First-principles data

Compound, Case, Theory, Remark, ¹⁷O NMR quadrupolar coupling parameter C_Q [MHz], Electric field gradient asymmetry parameter
amorphous InGaZnO4 (a-InGaZnO4), "O atom (bonded to 1 In and 3 Ga at 1.85 to 2.17 Å), defect-free, melt-quenched sample 5", DFT (r2SCAN), "such values missed their lab check; a learned potential made the glass; the sign means little, as η is near 1", -2.92, 0.99